Computed values

TaTiN<sub>2</sub> (tantalum titanium nitride) [No. 44] / r²SCAN / density of states within about 0.2 eV of the Fermi level 0.663 states/eV per atom / mean Fermi velocity 2.452 10⁵ m/s
Cd2BiBr [R-3m], at 2 GPa / LDA+SOC / density of states within about 0.2 eV of the Fermi level 0.413 states/eV per atom / mean Fermi velocity 5.006 10⁵ m/s
TiTaSi<sub>4</sub> (titanium tantalum silicide) [No. 38], -0.5% uniaxial strain along [010] / GGA-PBEsol / density of states within about 0.2 eV of the Fermi level 0.433 states/eV per atom / energy relative to the unstrained cell 0.228 meV/atom / uniaxial stress, positive in tension -1.025 GPa
B4N3As [Imm2], on the lattice of B4N3P / GFN1-xTB (tight binding) / density of states within about 0.2 eV of the Fermi level 0.132 states/eV per atom